Computed values

| Compound | Symmetry | Case | Theory | Remark | Average electron effective mass [mₑ] |
|---|---|---|---|---|---|
| rhombohedral InAlO$_3$ | R32 | [1$\bar{1}$00] axis strained uniaxially by +2.25% | LDA | - | 0.26 |
| ordered W$_{0.5}$Mo$_{0.5}$Se$_2$ | - | atomically thin sheet | PBE+SOC | doubtful | 0.59 |
| cubic Cs$_2$LiIrC$_6$N$_6$ | Fm$\bar{3}$m | (001) biaxial strain, ε$_∥$ = +3.6%, ε$_⊥$ = 0 | PBEsol | - | 0.59 |
| monoclinic Cu$_2$InAlO$_4$ | P2/m | -1.6% biaxial strain parallel to (001) | PBEsol+U | - | 0.46 |
| orthorhombic Ti$_2$SnGeO$_8$ | Cmm2 | same cell size and shape as Si$_2$SnGeO$_8$ | TPSS | - | 1.16 |
| rhombohedral AlIn$_2$GaO$_6$ | R3 | - | PBE | - | 0.21 |
| rhombohedral ScBi$_2$AlO$_6$ | R3 | +1% biaxial strain parallel to (0001) | PBEsol | - | 0.57 |
| InGaS2 | - | sheet, -0.5% biaxial strain in its plane | optB86b-vdW | - | 0.23 |
| tetragonal Rb$_2$PbSnF$_6$ | P4/mmm | - | r2SCAN | - | 0.45 |
| tetragonal ordered AlP$_{0.5}$As$_{0.5}$ | P$\bar{4}$m2 | - | revTPSS | doubtful | 0.31 |
| rhombohedral ZnSiN$_2$ | R3m | - | PBE+D3(BJ) | - | 0.22 |
| TlSe-type KInS$_2$ | - | same cell size and shape as TlInS$_2$ | r2SCAN | - | 0.31 |
| Cd6SeSTe4 | P3 | +2.4% uniaxial strain along [1-100], other dimensions held | r2SCAN | - | 0.10 |
| tetragonal Ba$_2$ZrTiO$_6$ | P4/mmm | - | PBEsol | - | 0.58 |
| monoclinic HfO$_2$ | P2$_1$/c | [010] axis strained uniaxially by -1.5% | vdW-DF-cx | - | 1.76 |
| TaNbSe$_2$S$_2$I$_4$ | - | atomically thin sheet | PBE | doubtful | 1.00 |
| tetragonal KO$_4$Br | I4$_1$/a | - | PBE | - | 0.86 |
| trigonal LaY$_2$LuO$_6$ | P3m1 | - | PBE | - | 1.67 |
| ordered GeS0.25Se0.25Te0.5 | P2/m | - | optB88-vdW | doubtful | 0.13 |
| GeSi4 | R3m | +1.5% biaxial strain in the (0001) plane | GFN1-xTB (tight binding) | - | 0.35 |
| HfSiO4 | P-4m2 | - | PBE | - | 0.34 |
| rhombohedral ordered Ga$_{1.5}$Al$_{0.5}$O$_3$ | R3 | +1.6% biaxial strain parallel to (0001) | r2SCAN | - | 0.28 |
| trigonal CsTlTiH$_6$ | P3m1 | - | PBEsol | doubtful | 1.55 |
| GaFe3O6 | R3 | on the lattice of InFe3O6 | PBE | doubtful | 2.85 |